We ran a search for surface states (r2SCAN) on zinc-blende GeC (remark: a learned potential puts a cut that couldn't be used 0.24 J/m² lower) and found that its computed extent of unoccupied surface states into the band gap is 1.30 eV, its computed extension of filled surface states into the gap from the valence band edge is 0.24 eV and its computed combined extension of occupied and unoccupied surface states into the gap is 1.54 eV.
When BaPbO3 (Imma) is calculated with r2SCAN meta-GGA, the elastic shear modulus is 40 GPa and the E is 109 GPa.
We ran r2SCAN meta-GGA on FeIrO4 (I41md) and found that its B0 is 223 GPa.
We ran r2SCAN meta-GGA on a (331)-oriented surface of pyrochlore Lu2Mn2O7 (remark: may be polar) and found that its surface energy γ is 1.65 J/m2.